Calculated properties

compound & symmetry & system & theory & remark & result \\
\hline
dissociation of adsorbed Si₂Cl₆ into adsorbed SiCl₂SiCl₃ and adsorbed Cl on the Si-terminated (021) surface of ZrSi₂ (c < a < b setting) & - & - & optB88-vdW//rev-vdW-DF2 & the same calculation in rev-vdW-DF2 missed its lab check; an adsorbed state has a lower form, perhaps behind a barrier; DFT didn't follow the whole path & forward activation barrier from the adsorbed reactant 0.26 eV \\
ZnMgSe₂ & P-4m2 & rhodium-on-zinc substitution, an ordered alloy & DFT-HSE06 & - & emission bandwidth at 300 K for hole capture by a center of charge -1 0.37 eV \\
β-gallium sesquioxide & C2/m & manganese-on-gallium substitution, octahedral Ga site, charge +1, 3 unpaired electrons, no free-carrier scattering, 1e20 defects/cm³, averaged over directions & PBEsol (partly with r2SCAN force constants) + T-matrix and Boltzmann transport & the same calculation in r2SCAN missed its lab check on dopants that give free carriers; leaves out scattering by the defect's spin or reorientation & lattice thermal conductivity κL at 300 K in the mass-only approximation for defect scattering 16.9 W/(m·K) \\
Ti at the W(001)/TiN(001) coincidence interface & - & one solute atom per 0.80 nm², matched at 8:9 surface cells, rotated by 45°, TiN strained by -0.2% and -0.2% & DFT-r2SCAN & this method missed its lab check; an idealized interface, with no sites tried inside the TiN & change in Griffith work of interfacial separation per solute atom (Rice-Wang, negative if embrittling), solute on the tungsten fracture surface -0.64 eV; ΔW_sep per unit area, solute staying with the W slab on separation -0.13 J/m2 \\
aqueous cleavage of the Si-C bond of SiF₃-CH₂NH₂ (a cluster model of a low-k film, as made or after a plasma) by water & - & 3 further explicit waters, in pure water, associative path & ωB97M-V/C-PCM//B3LYP-D4 & this method missed its lab check; the change with temperature is unreliable & lg(k/s⁻¹) per bond from Eyring theory in pure H2O at 80 °C -7.0; lg(k/s⁻¹) per bond from Eyring theory in pure H2O at 160 °C -3.4 \\
β-Si3N4(0001) with 6.0 NH2 and 6.0 NH per nm² & - & band of the Hf-N stretch of NH2 bonded to Hf (the lower in wavenumber of 2 such; one mode per cell) at the reacting site after the step N-HfCl2(NH2)* + NH3 → N-HfCl(NH2)2* + HCl (earlier: HfCl4 binds at N-H and loses Cl as HCl, then NH3 replaces the grafted group's Cl with NH2, releasing HCl), 1.5 nm² cell & DFT-PBEsol & not checked against measurements; the product may have lower forms; less sure, as it couples to atoms that were held; rough, from few k-points & in-plane IR intensity per cell (x + y) 280 km/mol \\
4H-SiC & P63mc & Mg on Si's site next to a vacancy of Si, on the quasi-cubic site of Si and the quasi-cubic site of Si, net spin 0 μB at charge 0 and 1 μB at charge -1, in a metastable form at charge 0 & HISS & the same atoms are lower as another defect; may be a broken-symmetry spin state; such values missed their lab check & lattice relaxation energy in charge state 0, starting from the relaxed structure of charge state -1 0.43 eV; S (q = 0, from the q = -1 geometry) 7.0; effective phonon energy ħΩ in charge state 0, along the 0/-1 configuration coordinate 55 meV; lattice relaxation energy in charge state -1, starting from the relaxed structure of charge state 0 0.51 eV; S (q = -1, from the q = 0 geometry) 7.6; effective phonon energy ħΩ in charge state -1, along the 0/-1 configuration coordinate 61 meV \\
indium gallium oxide (amorphous, 1 In per 2 Ga) & - & O atom (bonded to 2 In and 1 Ga; 3.01 Å from the defect) at an O vacancy (charge +2; the missing O was bonded to 2 In and 1 Ga; nearest metals In at 1.6 Å, Ga at 2.6 Å, In at 2.6 Å, Ga at 3.1 Å and Ga at 3.6 Å) & DFT-r2SCAN & not checked against measurements; a learned potential made the glass; includes a lasting rearrangement of the glass; without the cell's charged background, about 0.2 eV higher per unit of positive charge; with the core hole its sign may differ & ΔEB(O 1s, initial state) with respect to the pristine-film O average 0.24 eV; initial-state O 1s core-level binding energy shift relative to the same atom in the defect-free structure 0.17 eV \\
surface step BH₂OC(CH₃)(CHC(CH₃)(O))* → BHOC(CH₃)(CHC(CH₃)(O))* + H* on the Ru(10-11) surface & - & - & harmonic transition-state theory on RPBE//rev-vdW-DF2 & a lower, chelated state may have been missed; further bonds break past the saddle & log10 k_fwd (s⁻¹) at 200 °C 13.0; log10 k_fwd (s⁻¹) at 300 °C 13.1; log10 k_fwd (s⁻¹) at 400 °C 13.1 \\
Zn on Hf's site near the interface of amorphous HfO2 on amorphous InGa3Zn2O8 & - & 2.5 Å into the amorphous HfO2 from interface 2, at a site bonded to 6 O & DFT-HSE06 & one site in one model; a metastable level; includes a wider rearrangement of the stack; involves a charge at which the stack's own anions bond to each other; not converged with the cell's size; this method missed its lab check; includes rebonding & mass-weighted distortion ΔQ (0/-1) 22.6 amu^½ Å \\
the first intermediate in the aqueous cleavage of the Si-O bond of Si(OSiH3)2F-OSiH3 (a cluster model of SiO2) by NH2OH (by its O) & - & 3 further explicit waters, etchant at 1 mol/L, associative path; at this point: adduct & ωB97M-V/SMD//B3LYP-D4 & - & bond order (Wiberg) of the Si–O linkage to the departing fragment 0.69; IAO-derived charge of the silicon center 1.89 e; leaving-oxygen IAO charge -1.02 e \\
bare InP(110) & - & etch step COF2(g) → COF (on 1 P) + F (on 1 In) (COF2 breaking its C-F bond), 1.47 nm² cell & r2SCAN+rVV10 & - & zero-point contribution to the reaction energy, referenced to the separated reactants and taken to the product -0.02 eV \\
AlN(10-10) with all Al on-top sites singly occupied by OH and all N on-top sites by H & - & band of the bend of NH bonded to three Al (the lower in wavenumber of 2 such; one mode per cell) at the reacting site before the step O-H* + HfCl4 → O-HfCl3* + HCl, 0.9 nm² cell & r2SCAN+rVV10 & not checked against measurements & integrated IR absorption intensity per cell, polarised along the surface normal 0.8 km/mol \\
GaN & P63mc & Be on Ga's site at the threading screw (c-type) dislocation, Burgers vector [0001], line along [0001], lowest core structure found, one defect per 10.4 Å of line & dielectric-dependent r2SCAN hybrid on r2SCAN geometries & the same calculation in r2SCAN missed its lab check in Si; the core shifts or is rebuilt, so it depends on the defects' spacing & segregation energy from the bulk (charge state -1) to the dislocation core (charge state +1), Fermi level at mid-gap, sign chosen so that positive means attraction 1.91 eV \\
Si₃H₈* dissociation to SiH₃SiH₂SiH₂* and H* on the Ni/Si-terminated NiSi(111) surface at a preadsorbed CO coverage of 8.6 nm⁻² & - & 1.16 nm² cell & optB88-vdW//rev-vdW-DF2 & the same calculation in rev-vdW-DF2 missed its lab check on clean surfaces' barriers; the surface itself rearranges; the layer rearranges into a higher form than its reference, and a lower one may exist; the saddle is mainly another motion than the bond's breaking & forward activation barrier from the adsorbed reactant 1.19 eV; activation barrier for the back reaction starting from separately adsorbed products 1.61 eV; TS energy vs. gas-phase reactant 0.57 eV \\
third transition state in the aqueous cleavage of the Si-Si bond of SiH-Si at a corner of a ten-atom cage cut from silicon and capped with H, as on a (111) face (a cluster model of silicon) by OH⁻ & - & 3 further explicit waters, etchant at 1 mol/L, associative path; at this point: H transfer & B3LYP-D4/C-PCM & - & Si–Si distance to the leaving group 4.121 angstrom; magnitude of the imaginary frequency ν‡ 972 1/cm \\
indium zinc oxide (amorphous, 2 In per 1 Zn) & - & O atom (bonded to 3 In and 1 Zn at 1.98 to 2.22 Å), defect-free, quenched sample 8 & LAK on r2SCAN geometries & such values missed their lab check; a learned potential made the glass & oxygen-17 quadrupolar coupling C_Q -2.01 MHz \\
extra Sn atom in amorphous phosphosilicate with eight Si per P & - & charge +1, Fermi level at mid-gap, mean over cells' lowest sites & DD-PBE0 on r2SCAN geometries & not checked against measurements; the glass is a bond-switching model & incorporation energy relative to an isolated Sn atom -1.54 eV \\
Al₃Ni₂ & P-3m1 & potassium diffusion via vacancies, on Al's site, paired with a vacancy of Al & RPBE on r2SCAN geometries & not checked against measurements; the host rearranges differently round the pair and the lone vacancy & solute–vacancy binding energy (positive = attractive) 3.37 eV \\
reaction Si2H6* → 2 SiH3* on Si-terminated tetragonal MoSi2(112) precovered with 2.4 (CH3)3CN per nm² & - & 1.65 nm² cell & RPBE//rev-vdW-DF2 & the reactant is unbound in this method, so this means little & forward activation barrier from the adsorbed reactant 2.21 eV \\
bare Cu(111) surface & - & C atom (bonded to 3 H and S; one of 2 alike) of intact adsorbed Me2S2, coverage 1.14 per nm² & r2SCAN on r2SCAN+rVV10 geometries & at best metastable, as a reacted form is lower & ground-state Bader charge of C -0.15 e; Bader charge on core-ionised C, counting the hole's positive charge -1.15 e; screening electrons gained by the adsorbate with the core hole (Bader count, which overstates charge transfer) 0.65 \\
WN (tungsten mononitride) & Pm-3m & dissolved Ge, rich limits set by the pure elements or spontaneous vacancies, ignoring other compounds & DFT-r2SCAN & not checked against measurements & equilibrium activation energy for diffusion by the interstitial mechanism, relative to its most stable site (W-rich limit) 5.23 eV; equilibrium activation energy for diffusion by the interstitial mechanism, relative to its most stable site (N-rich limit) 5.23 eV \\
AlGa₇As₈ & F-43m & interstitial fluorine atom, an ordered alloy & DD-RSH-CAM & a lower state may be missing; this method missed its lab check & upper limit of the stable charge-state range 1 e; minimum stable charge state -1 e \\
hydroxylated wz-ZnO(0001) (5.6 μ-OH nm⁻²) & - & surface Zn atom (bonded to 3 O, and to Cl of the adsorbate; 1.3 Å below the adsorbate-free surface's top heavy atom; one of 2 alike) beside reacted AlCl3 (split into AlCl2 (on O and Zn) and Cl (on Zn)), coverage 0.92 per nm² & HSE06 ΔSCF on r2SCAN+rVV10 geometries & its lab check passed, but had no case like this; the slab has an unscreened polarization field; the slab's own field lowers the top's lines by roughly 0.2 eV against the substrate's; other products may be lower & ΔEB(Zn 2p3/2) relative to the substrate line 0.45 eV \\